Simulation summary

When Sr₃AgHBrF₃ (Imm2) is calculated with HSEsol, the magnetic moment is 0.00 μB/atom.
When Ca₃PbS₄ (I4/mmm) is calculated with r2SCAN+rVV10, the magnetic moment is 0.00 μB/atom.